Simulation summary

PtNi₇ [C2/m, #12], Pd_Ni (site 4 of 4), 7.14% Pd doping
functional: r2SCAN meta-GGA
DOS near EF (about ±0.4 eV): 1.109 states/eV per atom
spin polarization around the Fermi energy: -71.92 %
net spin magnetic moment per cell: 10.95 Bohr magnetons
largest atomic spin magnetic moment: 0.888 Bohr magnetons

Hf3SSe4Te [P3m1], neutral Se-on-S antisite, 36-atom cell
functional: DFT (PBE)
DOS near EF (about ±0.4 eV): 0.138 states/eV per atom

chalcopyrite CuInSe₂, (110) surface, 6.2 Å thick film
functional: PW91
conduction band minimum below the vacuum level: 4.33 eV
experiment: CuInSe2 (chalcopyrite, I-42d): electron affinity = 4.7 eV

GeSi₂N₄ [Cc, #9]
functional: PET-MAD-S 1.6 (machine-learned potential)
volume: 10.1 Å³/atom

HfSnO₄ [Cmmm, #65]
functional: DFT-LDA
volume: 12.0 Å³/atom

Ru₅Ni [Pmn2₁, #31], (100) surface, 6.8 Å thick film
functional: DFT (PBE)
⟨dNN⟩: 2.525 Å
vertical distance between the film's topmost and bottommost nuclei: 5.255 Å
shortest interatomic distance: 2.464 Å

Pb₃Cd₂Se₅ [C2/m, #12], (010) surface, 12.0 Å thick film
functional: HSEsol
theoretical energy band gap: 1.64 eV

GaSb [I4̄m2, #119], neutral V_Sb, 32-atom simulation cell, Ga-rich chemical potentials
functional: SevenNet-0 (machine-learned potential)
ΔEf: 0.43 eV

ordered InTe₀.₅Se₀.₅ [Pmn2₁, #31]
functional: r2SCAN+D3(BJ)
formation energy: -0.55 eV/atom

In₂SiGeO₇ [Cm, #8]
functional: DFT (PBE)
volume: 12.9 Å³/atom

trigonal BaSi2 [P-3m1], (11-20) surface, 6.1 Å film
functional: DFT-LDA
DOS near EF (about ±0.2 eV): 0.581 states/eV per atom

Mg₃BrCl₅, isolated sheet
functional: r2SCAN+D3(BJ)
conduction band minimum below the vacuum level: 1.59 eV

ordered Si₀.₅Sn₀.₅ [P3m1, #156], P_Si (next to 4 Si), 1 of 12 replaced
functional: r2SCAN+rVV10
remark: doubtful: it includes the strain energy of another functional's geometry
substitutional energy: 0.31 eV

BN, neutral B vacancy in a sheet, 32-atom cell, N-rich
functional: r2SCAN meta-GGA
ΔEf: 7.66 eV

ordered In₀.₂₅Ga₀.₂₅Al₀.₅N [Pm, #6], neutral V_Al (site 2 of 2), vs. pure elements, 32 atoms/cell
functional: r2SCAN meta-GGA
ΔEf: 9.04 eV

Sb₂SeTe₂, neutral Te_Se in a sheet, 35-atom host supercell
functional: HSE06 hybrid DFT
remark: doubtful
conduction band minimum below the vacuum level: 4.42 eV